Calculated properties

When RbMnCl3 (Pm-3m) is measured, the Néel temperature is 112.5 K (cubic, high-pressure phase). r2SCAN+U+rVV10 fit to orders, Monte Carlo gives RbMnCl3 (Pm-3m) a Néel temperature by the fit to orders of 103 K.